First-principles data

crystal & symmetry & case & functional & remark & result \\
\hline
Ca2SnGeO6 & I4/m & - & GGA-PBEsol & - & V/N 11.4 Å³ per atom \\
CaTaO3 & I4/mcm & - & r²SCAN & - & computed E$_g$ 0.00 eV \\
MgC$_2$ & #136 & +0.75% (110) biaxial strain & r²SCAN & - & V/N 12.8 Å³ per atom \\
Au$_3$Cu$_4$Si & #123 & at 9 GPa & r²SCAN & doubtful & cell length a 2.792 angstrom; lattice parameter c 13.70 angstrom; minimum first-shell distance around Cu 2.446 angstrom; longest center-to-vertex distance in the Cu coordination polyhedron 2.890 angstrom \\
LiTiCoSn & #216 & - & optPBE-vdW & - & lowest zone-centre optic mode frequency (negative when imaginary) 196.5 cm^-1 \\
Li$_2$GeTe$_3$ & #8 & Cm-ordered & PBEsol+D3(BJ) & doubtful: it includes the strain energy of another functional's geometry & ΔE relative to the Imm2 configuration -3.599 meV atom⁻¹ \\
FeSeSN$_3$Cl$_2$ & #2 & - & r²SCANh & - & computed E$_g$ 1.14 eV \\
ScIn$_2$GaN$_4$ & #65 & - & r²SCAN & - & V/N 11.6 Å³ per atom \\
AuCu$_2$Al & #123 & - & GGA-PBEsol & - & bulk modulus B$_0$ 156 GPa \\
Ti$_5$Ta$_4$Co & #123 & - & GGA-PBEsol & - & cell length a 3.062 angstrom; lattice parameter c 17.16 angstrom; ρ 10.55 g/cc; mean distance to the closest neighbouring atom 2.741 angstrom \\
WMo$_2$S$_6$ & - & free-standing 2D crystal, under an in-plane biaxial strain of +4.5% & MS2 & - & electron affinity χ 5.09 eV \\
Na2OsCl6 & R-3 & -1.5% biaxial strain in the (0001) plane & revTPSS & - & highest spin magnetic moment among all atomic sites 0.000 Bohr magnetons \\